Formula, Space group, Case, Theory, Remark, Result
HT-lithium cobalt oxide, -, "Pb substitutional on Co (Pb_Co), 1 of 7 replaced", RPBE, -, net spin magnetic moment per cell 0.999 Bohr magnetons; maximum spin magnetic moment on a single atom 0.152 Bohr magnetons
Mg3NF3, "Pm-3m, #221", "neutral N vacancy (V_N), calculated in a cell of 28 atoms", AM05, doubtful, net spin magnetic moment per cell 0.500 Bohr magnetons; maximum spin magnetic moment on a single atom 0.013 Bohr magnetons
InGa3Se2S2, P3m1, "Br substituting for Se (site 1 of 2), 12.5% Br", r2SCAN0, doubtful, net spin magnetic moment per cell 0.000 Bohr magnetons; maximum spin magnetic moment on a single atom 0.000 Bohr magnetons
tetragonal perovskite potassium niobate, -, "neutral O vacancy (V_O) (next to 1 Nb), calculated in a cell of 30 atoms", r²SCAN, "doubtful: the moment doesn't fit the electron count, so bands are partly filled on this k-mesh", net spin magnetic moment per cell 0.623 Bohr magnetons; maximum spin magnetic moment on a single atom 0.052 Bohr magnetons
chalcopyrite copper gallium diselenide, -, "Mn substitutional on Cu (Mn_Cu), 1-in-8 doping, with -1.6% equibiaxial strain parallel to (001)", GGA-PBEsol, -, net spin magnetic moment per cell 4.075 Bohr magnetons; maximum spin magnetic moment on a single atom 3.597 Bohr magnetons
CdZnNbVO7, "P1, #1", "Bi substitutional on Cd (Bi_Cd), 1 of 4 replaced", GGA-PBE, -, net spin magnetic moment per cell 1 Bohr magnetons; maximum spin magnetic moment on a single atom 0.279 Bohr magnetons
barium strontium titanium oxide (Ba2SrTi3O9), "Amm2, #38", "Cs substitutional on Ba (Cs_Ba) (site 1 of 2), 1 of 4 replaced", GGA-PBEsol, doubtful, net spin magnetic moment per cell 0.168 Bohr magnetons; maximum spin magnetic moment on a single atom 0.019 Bohr magnetons
Li2MnN2, P-3m1, "neutral Mn vacancy, 45-atom cell", r2SCAN+rVV10, -, net spin magnetic moment per cell 20 Bohr magnetons; maximum spin magnetic moment on a single atom 2.957 Bohr magnetons
Na4Mg4Sb3P, "Cm, #8", "neutral Na vacancy (V_Na) (site 4 of 4), calculated in a cell of 48 atoms", HSE, doubtful, net spin magnetic moment per cell 1 Bohr magnetons
cuprous oxide (Cu2O), "Pn-3m, #224", "neutral O self-interstitial (O_i), calculated in a cell of 24 atoms", LDA+U, -, net spin magnetic moment per cell 2.059 Bohr magnetons; maximum spin magnetic moment on a single atom 0.444 Bohr magnetons
selenium (Se), "P3_121, #152", "substitutional Cl (Cl_Se), 1-in-27 doping, with -0.8% equibiaxial strain parallel to (0001)", GGA-PBE, doubtful, net spin magnetic moment per cell 0.228 Bohr magnetons; maximum spin magnetic moment on a single atom 0.038 Bohr magnetons
alpha-quartz germanium dioxide, "P3_221, #154", "Al substitutional on Ge (Al_Ge), x_Al = 11.1%", optB88-vdW, -, net spin magnetic moment per cell 1 Bohr magnetons; maximum spin magnetic moment on a single atom 0.197 Bohr magnetons